Computed values

## SrZrSe3 (strontium zirconium selenide) (Pnma, #62), -0.5% uniaxial deformation along [001]
MACE-MPA-0 (machine-learned potential) results
strain energy Es: 0.131 meV/atom
tension-positive uniaxial stress: -0.313 GPa

## Al2CLa2Mo2 (C2/m, #12)
MACE-MPA-0 (machine-learned potential) results
cell volume per atom: 20.2 Å3/atom